r²SCAN run on LiYF4 (space group I41/a) finished: calculated density = 4.00 g/cm3, energy relative to the most stable decomposition products = -10 meV per atom, cohesive energy Ec = 5.59 eV atom⁻¹ [expt.: density 3.99 g/cm³ (tetragonal, single crystal, undoped)]
HSE run on Cu3TaTe2Se2 (space group F-43m) finished: magnetization M = 0.00 Bohr magnetons per atom